First-principles data

CCSD(T)//ωB97X-D3(BJ) run on electron-induced heterolytic cleavage MnOCl2 → MnCl2⁺ + O⁻ in the gas phase (remark: not checked against measurements; some of this molecule's thresholds have a large triples correction; spin-contaminated) finished: thermochemical threshold E_th(0 K) = 11.86 eV
CCSD(T)//ωB97X-D3(BJ) run on Si(NH2) + Cl⁺ + 2e⁻ channel in the electron ionization of gas-phase SiCl(NH2) (remark: not checked against measurements) finished: thermochemical threshold E_th(0 K) = 17.37 eV
r2SCAN+rVV10 run on sp²-bonded amorphous phase of BN, reaction B-N + H2 → B-H + H-N of one molecule with one B-N bond, at one 1.45 Å bond picked as typical, with the attacked B bonded to 3 N, and the leaving N to 3 B at angles of 116° and 130° to the bond, before the molecule comes (remark: the glass is a bond-switching model) finished: Bader charge on the attacked B atom = 2.28 e, partial charge (Bader) on the leaving N = -2.28 e
scalar-relativistic PBE0 run on two-atom system of uncharged S and Ba in free space, lowest electronic state found, classical scattering by the repulsive part of the potential, by centre-of-mass energy (remark: not checked against measurements) finished: transport cross section at 100 eV = 4.77 Å², transport cross section at 300 eV = 2.82 Å², transport cross section at 1000 eV = 1.37 Å², transport cross section at 3000 eV = 0.657 Å²
RPBE ΔSCF on r2SCAN+rVV10 geometries run on bare Mo(110), Si atom (in H6NSi3; bonded to 2 H and N, and to 2 Mo of the surface; one of 3 alike) of reacted trisilylamine (split into H7NSi3 (on Mo) and 2 × H (on Mo)), coverage 0.89 per nm² (remark: its lab check passed, but had no case like this; other products may be lower) finished: Si 2p3/2 core-level binding energy relative to E_F (calibrated against one experimental peak) = 100.10 eV
HSE06 on r2SCAN geometries run on InGaZnO4 (amorphous, quench rate = 3 K/ps), In atom (with a share of the trapped electrons; neighbours O at 2.09, 2.09 and 2.15 Å; nearest metal Ga at 2.62 Å; 3.93 Å from the defect) at interstitial H (charge -1; as a hydroxyl; nearest metals Ga at 2.2 Å, In at 2.5 Å, Zn at 2.6 Å, Ga at 2.7 Å and Ga at 2.8 Å) (remark: such values missed their lab check, which had only other elements; a learned potential made the glass; it may ionize in a larger cell; metals trap two of the electrons, and in HSE06 such forms are almost never as stable as charge +1; includes a lasting rearrangement of the glass) finished: C_Q (e²qQ/h) of ¹¹⁵In = -329 MHz, electric field gradient asymmetry parameter = 0.75
rev-vdW-DF2 run on SiF3I(ads) on Si-terminated MoSi2(112), tetragonal phase finished: change in zero-point vibrational energy (ZPVE) upon adsorption = 0.02 eV, adsorbate net charge from Bader charge analysis = -0.04 e, ΔΦ_ads at an area of 1.24 nm² per adsorbate = 0.09 eV, top harmonic vibrational frequency of the adsorbed species = 942 cm-1
DD-r2SCAN run on wurtzite aluminum nitride, substitutional silicon on the nitrogen site (SiN), in its lowest form at each charge (remark: not checked against measurements) finished: min eig(P_ij), elastic dipole tensor, q = -1, E_F − E_VBM = 0 (positive for expansion) = 19.3 eV, middle principal elastic dipole moment at charge -1, Fermi level at VBM (sign convention: positive expands the crystal) = 31.7 eV, largest eigenvalue of the defect force-dipole tensor at charge -1, with the Fermi level at the valence band edge (positive when the defect expands the lattice) = 31.7 eV
HSE06 on r2SCAN+rVV10 geometries run on substrate-free ZrO2 film with a thickness of 6 cation layers, cut parallel to the (001) plane of the polar Pca21 crystal, polar axis c, with 2 HCl taken up on each face per 27 Å² cell, faces named by its polarization as cut (remark: not checked against measurements; the film left that phase as it relaxed, and what it became depends on the search) finished: surface excess energy per unit area relative to the parent crystal and gaseous HCl at 0 K, averaged over both sides = -0.102 J m⁻², relative energy ΔE taking the bulk m-phase (P21/c) and isolated HCl at 0 K as zero = 34.5 meV per cation
r2SCAN-D4//ωB97X-D3(BJ) run on pre-addition complex of WOCl4 with CH3OH en route to W(CH3O)(OH)Cl4 in the gas phase, singlet (remark: not checked against measurements) finished: enthalpy relative to the separated reactants at 298 K = -69.4 kJ mol⁻¹
r2SCAN meta-GGA run on HfSiO4 (hafnium silicate) (I4_1/amd, tetragonal), substitutional germanium on the hafnium site (GeHf), charge -2 (remark: such values missed their lab check; the frozen core may make Si's shifts 10 to 20% too large) finished: initial-state Si 2p core-level binding-energy shift relative to the perfect crystal, averaged over 2 atoms 3.0 Å from the defect center = -0.89 eV, Si 2p initial-state CLS (binding-energy scale, perfect-crystal reference) of one atom at a distance of 3.7 Å from the defect centre = -0.76 eV
r2SCAN+rVV10 run on hydroxylated α-cristobalite SiO2(101) (single silanols, 4.9 OH/nm²), Al atom (in C3H8AlO2; bonded to 2 O, and to 2 O of the surface) of the adsorbed product of the step O-AlMe(OiPr)* + H2O → O-Al(OH)(OiPr)* + CH4 (earlier: AlMe2(OiPr) monomer binds at O-H and loses Me as CH4), coverage 0.61 per nm² (remark: the product may have lower forms) finished: shortest Al–O bond = 1.70 Å, largest bond length d(Al–O) = 1.73 Å, min. Al-O bond length (to surface) = 1.72 Å, Al-O bond length to surface (max) = 1.94 Å, vertical position with respect to the top non-H surface atom prior to adsorption = 0.8 Å
transition-state theory on r2SCAN+rVV10 run on a-Si2N2O (NH2: 1.7 nm⁻², OH: 3.4 nm⁻², NH: 3.4 nm⁻²), SiH3Cl adsorbed, 1.18 nm² cell, gas at 10 Pa (remark: not checked against measurements; one patch of a glass that a learned potential made; the slab has a lower form) finished: log10 θ_mol,eq (fractional, non-reactive) at 250 °C = -8.1
rev-vdW-DF2 run on the reaction SiHN(C(CH3)(NCH(CH3)2))(CH(CH3)2)* → SiN(C(CH3)(NCH(CH3)2))(CH(CH3)2)* + H* on Co(0001) (remark: not checked against measurements) finished: reaction energy relative to isolated adsorbed species, without coadsorbate interactions = -0.36 eV
harmonic transition-state theory on RPBE//rev-vdW-DF2 run on reaction Ru(EtCp)2* → Ru(EtCp)* + (EtCp)* on Ru(0001) (remark: the path may rise further; only an estimate, as no saddle converged) finished: log10(k_rev/s⁻¹) at 300 °C, per site at unit coverages = -17.8, base-10 logarithm of the reactive sticking coefficient at 300 °C = -26.2
DFT (PBEsol) run on polar orthorhombic HfO2 with Ti substituting for 18.8% of the cations, stress-free, one quasi-random Hf26Ti6O64 cell, single domain, axis 1 the long one and 3 along the polarization as counted from fluorite (remark: not checked against measurements; functionals disagree widely) finished: d33,f of a substrate-clamped film along the c axis = -5.28 pm/V